First-principles data

crystal  case  theory  remark  result
reaction 2 NiCp(NO)(g) + 3 Al(CH3)3(g) + 21/2 H2(g) → Ni2Al3(s) + 2 CpH(g) + 9 CH4(g) + 2 NH3(g) + 2 H2O(g)  -  RPBE//rev-vdW-DF2  this method missed its lab check, putting depositions too far uphill  ΔE_elec of reaction -15.49 eV; Gibbs reaction energy at 200 °C, all gases at 1 bar each -12.89 eV; Gibbs reaction energy at 300 °C, all gases at 1 bar each -12.72 eV; Gibbs reaction energy at 400 °C, all gases at 1 bar each -12.51 eV
m-hafnium oxide  C dopant on an O site next to an O-site vacancy, O sites with 4 Hf ligands, mean bond length 2.20 Å, and 4 Hf ligands, mean bond length 2.20 Å, net spin moment 1 μB when the charge is -1 and 0 μB when it is -2, metastable geometry at charge -1  DFT-r2SCAN  such energies were too low in their lab check  Eem^vert (e⁻ capture, initial q = -1) 0.15 eV; vertical optical ionization energy, electron to the conduction band, initial charge state -2 1.81 eV
gaseous MoCl5(SMe)  name: pentachloro(methanethiolato)molybdenum  r²SCAN-D4//ωB97X-D3(BJ)  not checked against measurements; this method's vertical and adiabatic electronic energies are in an impossible order, so at least one is poor  adiabatic EA 4.39 eV; vertical detachment energy of the anion 4.16 eV
amorphous In-Ga oxide (In:Ga = 2:1)  O atom (bonded to 1 In and 2 Ga; 2.78 Å from the defect) at an O vacancy (charge +2; the missing O was bonded to 3 Ga; nearest metals Ga at 2.2 Å, Ga at 2.5 Å, Ga at 2.6 Å, Ga at 2.8 Å and Ga at 3.1 Å)  DFT-r2SCAN  such values missed their lab check; a learned potential made the glass; the structure isn't a minimum in HSE06  C_Q (e²qQ/h) of ¹⁷O 6.27 MHz; EFG asymmetry parameter η 0.71